Computed values

Crystal	Symmetry	Case	Functional	Remark	Result
Sr	Im-3m	-	optB88-vdW	-	average DOS within approximately ±0.2 eV of the Fermi level 1.309 states/eV per atom; mean Fermi velocity ⟨v_F⟩ 2.762 10⁵ m/s; c11 10.80 GPa; c12 11.30 GPa; c44 10.38 GPa
Co3PdGeSi3	R3	-	PBE+rVV10L	-	average DOS within approximately ±0.2 eV of the Fermi level 0.443 states/eV per atom
AuO2	Cmcm	ε_[100] = +1.6%, uniaxial	PBE+D4	-	average DOS within approximately ±0.2 eV of the Fermi level 0.772 states/eV per atom
Ga3N2As	Imm2	-	GGA-PBEsol	doubtful	average DOS within approximately ±0.2 eV of the Fermi level 0.051 states/eV per atom
Ru3Se4	-	2D form, in the unit cell of Mo3Se4	GGA-PBEsol	-	average DOS within approximately ±0.2 eV of the Fermi level 0.782 states/eV per atom
SnNbGe2	Pmm2	-	GGA-PBE	-	average DOS within approximately ±0.2 eV of the Fermi level 0.395 states/eV per atom; mean Fermi velocity ⟨v_F⟩ 3.530 10⁵ m/s
Ta2MoN3	P-6	-	GGA-PBE	-	average DOS within approximately ±0.2 eV of the Fermi level 0.439 states/eV per atom; polarization-averaged intraband plasma energy 4.045 eV; intraband plasma frequency ω_p (E ∥ ab) 4.090 eV; c-axis unscreened plasma energy 3.953 eV; product of resistivity and electron mean free path, averaged over directions 12.70 10⁻¹⁶ Ω m²; basal-plane ρλ 12.43 10⁻¹⁶ Ω m²
WGeSi	Cm	+3% uniaxial strain along [010], other dimensions held	rSCAN	-	average DOS within approximately ±0.2 eV of the Fermi level 0.114 states/eV per atom
TiTaRu2	P4/mmm	-	GGA-PBEsol	-	average DOS within approximately ±0.2 eV of the Fermi level 0.773 states/eV per atom; mean Fermi velocity ⟨v_F⟩ 3.463 10⁵ m/s; polarization-averaged intraband plasma energy 4.802 eV; intraband plasma frequency ω_p (E ∥ ab) 4.718 eV; c-axis unscreened plasma energy 4.966 eV; product of resistivity and electron mean free path, averaged over directions 9.395 10⁻¹⁶ Ω m²
W2Mo	Fmmm	ε_[100] = +1.5%, uniaxial	GGA-PBE	-	average DOS within approximately ±0.2 eV of the Fermi level 0.525 states/eV per atom; strain energy 4.166 meV per atom; longitudinal stress in uniaxial tension (+) or compression (−) 5.462 GPa
ordered HgS0.5Se0.5	Amm2	in the unit cell of Pb2SSe	r²SCAN+rVV10	doubtful	average DOS within approximately ±0.2 eV of the Fermi level 0.147 states/eV per atom
NbC	P-6m2	-	PBE+rVV10L	-	average DOS within approximately ±0.2 eV of the Fermi level 0.830 states/eV per atom; mean Fermi velocity ⟨v_F⟩ 3.607 10⁵ m/s